Crystal; System; Functional; Remark; log₁₀ of the equilibrium fractional surface coverage of the undissociated molecule at 250 °C, reactions excluded
amorphous SiO2 with 4.1 OH per nm²; "(cyclopentadienyl)tris(dimethylamido)hafnium adsorbed on a full inhibitor layer of trimethoxy(phenyl)silane (bound by SiPh(OMe)3 + H* → SiC8H11O2* + CH4O; 2.1 per nm²), 1.45 nm² cell, gas at 10 Pa"; transition-state theory on ωB97M-V//r2SCAN+rVV10; "not checked against measurements; one patch of a glass that a learned potential made; the slab has a lower form; with estimated vibrations"; -7.7